Computed values

r2SCAN gives Ba2Ag5Ga3 (P-4m2) an electron occupation of the 4p subshell per gallium atom of 2.5 and a mean energy of the filled gallium 4p states measured from the Fermi level of -2.61 eV.
r2SCAN predicts that ScGaAl (P-6m2) has an ε2^inter(0.5 eV) of 15, an ε2^inter(0.75 eV) of 21, an ε2^inter(1 eV) of 29, an ε2^inter(1.25 eV) of 30, an ε2^inter(1.5 eV) of 27 and an ε2^inter(2 eV) of 20.
r2SCAN predicts that AgAl11O17 (Ama2) has a V/N of 10.6 A^3/atom.
r2SCAN gives Rh2CuTe (I4/mmm) a G of 53.8 GPa, a modulus of elasticity of 147 GPa, a Poisson's ratio σ of 0.36, a crystallographic density Dx of 11 g/cc, a hydrostatic bulk modulus of 180 GPa and a universal anisotropy index A^U of 0.50.
r2SCAN+U shifted to the HSE06 gap gives SrMnF6 (R-3m) a refractive index perpendicular to the c axis at 589 nm of 1.65 and a refractive index at 589 nm for light polarized along c of 1.69.
r2SCAN+U gives V4Mo2O13 (P1) a band gap pressure coefficient of -11.1 meV/GPa, a calculated change in band gap per unit volumetric strain of 0.73 eV, a calculated direct-gap volume deformation potential aV of 1.25 eV, a fractional change in magnetic moment per fractional change in volume of -0.09 and a hydrostatic bulk modulus of 66.3 GPa.
r2SCAN+rVV10 shifted to the HSE06 gap gives beta-PdCl2 a calculated onset–gap separation (E_onset − E_gap) of 0.15 eV, a direct absorption edge (α = 10 μm⁻¹) of 2.76 eV, a direct absorption coefficient at 589 nm of 0.00 per μm and an ideal solar cell efficiency for a 0.5 μm thick absorber with direct absorption only of 8.9 %.
r2SCAN predicts that Cu2MnGaS4 (I-42m) has a (ρλ)_max (worst transport axis) of 37.3 ×10⁻¹⁶ Ω m² and a transport spin polarization of 100 %.
r2SCAN+rVV10 predicts that Na2ZrSb2Se6 (C2/m) has a mean Bader effective charge QB of Na of 0.86 e, a mean Bader effective charge QB of Zr of 2.04 e, a mean Bader effective charge QB of Sb of 1.09 e and a mean Bader effective charge QB of Se of -0.99 e.
r2SCAN gives MnAl (I41/amd) a (ρλ)_max (worst transport axis) of 19.3 ×10⁻¹⁶ Ω m² and a transport spin polarization of 54 %.
r2SCAN gives PaZrN3 (C2/m) an E(VB) − E(VB−1) of 0.31 eV.
r2SCAN predicts that Gd3Os (Pnma) has a Fermi-level DOS projected onto Gd 5d orbitals (per eV per Gd atom) of 0.63, a Fermi-level DOS projected onto Gd 4f orbitals (per eV per Gd atom) of 0.028 and a Fermi-level DOS projected onto Os 5d orbitals (per eV per Os atom) of 0.28.
r2SCAN predicts that ScTiRh6 (P4/mmm) has an ε2^inter(3 eV) of 24 and an ε2^inter(5 eV) of 8.5.
r2SCAN predicts that Mn2PdZn9 (C2/m) has a D(EF) of 0.37 per eV per atom.
r2SCAN+rVV10 gives C14H16N4S2Si (P-1) a m* of holes at 2° from the a-axis of 6.1 m0.
r2SCAN gives ScNb2C2 (C2/c) a ⟨ε2^inter⟩ (800–2500 nm) of 37.
r2SCAN+rVV10 predicts that NpPo (R-3m) has an ε2^inter(0.5 eV) of 10, an ε2^inter(0.75 eV) of 20, an ε2^inter(1 eV) of 32, an ε2^inter(1.25 eV) of 22, an ε2^inter(1.5 eV) of 13 and an ε2^inter(2 eV) of 7.3.
r2SCAN+U gives BiMoO4 (Cmcm) an electron occupation of the 2p subshell per oxygen atom of 4.9 and a mean energy of the filled oxygen 2p states measured from the Fermi level of -4.65 eV.
r2SCAN predicts that CePH (P6_3/mmc) has an electron DOS effective mass of 2.1 m0, a conduction band effective density of states Nc at room temperature of 7.5e+19 cm^-3, a gap to the next-higher conduction band of 0.19 eV, a mh* of 1.0 m0, a density-of-states mass md* for holes of 0.96 m0 and an effective density of states in the valence band at room temperature of 2.3e+19 cm^-3.
r2SCAN gives ThFe5P3 (Pnma) a total spin magnetic moment with spin-orbit coupling of 11.93 μB per formula unit.
r2SCAN+rVV10 gives RbCd4AsP2 (R-3m) an electron band mass of 0.06 m0.
r2SCAN predicts that SrCaPt (Pnma) has an elastic constant C11 of 68.7 GPa, an elastic constant C12 of 33.0 GPa, an elastic constant C13 of 29.4 GPa, an elastic constant C22 of 61.7 GPa, an elastic constant C23 of 39.7 GPa and an elastic constant C33 of 68.5 GPa.
r2SCAN predicts that LaFeC (C2/m) has a closest Fe–C contact distance of 1.87 angstrom and a closest La–C contact distance of 2.64 angstrom.
r2SCAN predicts that NbSbO5 (C2/c) has an E_form of -2.16 eV per atom.